{"formula": "gas-phase dissociative electron attachment e⁻ + Sc(SMe)3 → Sc(SMe)2 + SMe⁻", "xc": "r²SCAN-D4//ωB97X-D3(BJ)", "remark": "not checked against measurements", "reaction threshold energy from thermochemistry at 0 K [eV]": 2.07}
{"formula": "gas-phase dissociative ionization e⁻ + V(NtBu)F3 → V(NtBu)F2 + F⁺ + 2 e⁻", "xc": "ωB97M-V//ωB97X-D3(BJ)", "remark": "not checked against measurements; the double hybrid and the other functionals disagree", "reaction threshold energy from thermochemistry at 0 K [eV]": 22.32}